Calculated properties

vdW-DF-cx run on Na2Se2S in Cmc21 finished: hole effective mass m_h* harmonically averaged over directions = 0.399 m_0, enthalpy of mixing ΔH_mix from the Cmc21 end members Na2S3 and Na2Se3 = 34.19 meV atom⁻¹
DFT-PBE run on Mg3NH3 in Pm-3m, neutral H monovacancy, 56-atom simulation cell (remark: doubtful: a missing or small moment may come from starting with too little spin, or none) finished: total spin magnetic moment of the cell = 0.000 μB, largest local spin magnetic moment μ_spin = 0.000 μB
PET-MAD-S 1.6 (machine-learned potential) run on NaPd3O4 in Pm-3n, neutral Na-on-Pd antisite, 32-atom cell, from the pure elements finished: formation energy E_f = -0.21 eV
PET-MAD-S 1.6 (machine-learned potential) run on Ca2Mg4As3N in Cm finished: K_0 = 50 GPa
GLLB-SC run on GeSi3 (11-20) in P3m1, 7.7 Å layer with hydrogen surface passivation finished: calculated minimum direct band gap = 3.002 eV
DFT-PBEsol run on Si4Ge3Sn in P3m1, Sb substituting for Sn, 1 in 4 finished: near-Fermi-level density of states (DOS, window half-width ≈ 0.4 eV) = 0.131 states/eV per atom
DFT-PBE run on PtCu in P3m1 finished: near-Fermi-level density of states (DOS, window half-width ≈ 0.4 eV) = 0.571 states/eV per atom
DFT-PBEsol run on chalcopyrite AgGaS2 (110), 8.0 Å slab finished: E_surf = 0.42 J m⁻²